Compound & System & Method & Remark & Principal ¹⁷O hyperfine value (smallest in size) [MHz] & Principal ¹⁷O hyperfine value (middle in size) [MHz] & Principal ¹⁷O hyperfine value (largest in size) [MHz] & Core-polarization part of the isotropic ¹⁷O hyperfine coupling [MHz] \\
\hline
monoclinic hafnium oxide & Sc-S pair (ScHf–SO), charge 0, spin 1/2, on the O site with 3 Hf at a mean 2.08 Å, about C1 symmetry, nucleus: O with 3 Hf at 2.08 to 2.15 Å, 2.99 Å from the atom with the most spin & hybrid DFT (HSE06) & this charge is never the stable one & -3.19 & -3.23 & -15.8 & 3.28 \\